Calculated properties

Within r²SCAN+U, PbFe₃P₄O₁₄ in P2₁/c, monoclinic is found to have a second-order elastic constant C11 of 151 GPa, a second-order elastic constant C12 of 60.5 GPa, a second-order elastic constant C13 of 77.5 GPa, a second-order elastic constant C22 of 134 GPa, a second-order elastic constant C23 of 72.0 GPa and a second-order elastic constant C33 of 185 GPa.

CmHBr2 in P63/mmc was studied in HSE06, where its calculated Eg equals 4.45 eV.

Within HSE06, UPbLiCl₆ in P-31c, trigonal is found to have a largest magnitude of the magnetisation integrated over one U-centred atomic sphere of 2.71 μ_B.

Within r²SCAN+U, UCdTl₂Br₈ in P2/m, monoclinic is found to have a net magnetization of 0.17 μ_B/atom.

Within HSE06, Ho3ScO6 in R-3 (remark: 4f levels left out) is found to have a calculated smallest valence-to-conduction band separation at the same k-point of 6.09 eV.

Within r²SCAN+U, Rb4CdPu3O12 in Im-3m is found to have an electric field gradient Vzz at Rb of 1.86 ×10²¹ V/m², an EFG asymmetry (Rb) of 0.18, a Rb NQCC (absolute value) of 5.99 MHz, a max. NQR freq. (Rb) of 3.01 MHz, an electric field gradient Vzz at Cd of 0.31 ×10²¹ V/m² and an EFG asymmetry (Cd) of 0.73.

Ir₆RuMg in P4/mmm, tetragonal was studied in r2SCAN, where its average imaginary part of the interband relative permittivity (800–2500 nm) equals 81.

Within r2SCAN, CrMgB₄ in I-4m2, tetragonal is found to have a Cr NQCC (absolute value) of 11.8 MHz and a max. NQR freq. (Cr) of 6.41 MHz.

Within r²SCAN+rVV10, NbOI₂Br in C2, monoclinic is found to have an electron effective mass mn* (density of states) of 10 m_0, a conduction band effective density of states Nc at 300 K of 8.4e+20 cm⁻³, a ΔE to next CB of 0.04 eV, an effective mass of a hole (m*h) of 2.0 m_0, a mdh* of 3.7 m_0 and a NV (300 K) of 1.8e+20 cm⁻³.

Within r2SCAN, G-phase Co₁₆Nb₆Ge₇ is found to have a K0 of 208 GPa.

NbMnTe₂ in Cmce, orthorhombic was studied in r²SCAN+rVV10, where its density of states at the Fermi level with spin-orbit coupling equals 0.25 per eV per atom.

YNdCl₃ in C2/m, monoclinic was studied in r²SCAN+rVV10, where its distance between the nearest yttrium and chlorine atoms equals 2.74 angstrom and its distance between the nearest neodymium and chlorine atoms equals 2.78 angstrom.

Sr2Pt3Al5 in Ibam was studied in r2SCAN, where its electric field gradient Vzz at Sr equals 1.71 ×10²¹ V/m², its EFG asymmetry (Sr) equals 0.01, its Sr NQCC (absolute value) equals 12.6 MHz and its max. NQR freq. (Sr) equals 2.10 MHz.

Within r2SCAN, Pd₈Er₃Sb₄ in Fm-3m, cubic is found to have a mean Bader charge on erbium atoms of 1.69 e, a mean Bader charge on palladium atoms of -0.55 e and a mean Bader charge on antimony atoms of -0.16 e.

Within r2SCAN, Rh₄ZrSr₂Sb₃ in P-4m2, tetragonal is found to have an enthalpy of formation of -0.84 eV/atom.

Within r2SCAN, GaZn₂Ir₄Ge in P4/mmm, tetragonal is found to have a Ge NQCC (absolute value) of 1.25 MHz and a max. NQR freq. (Ge) of 0.209 MHz.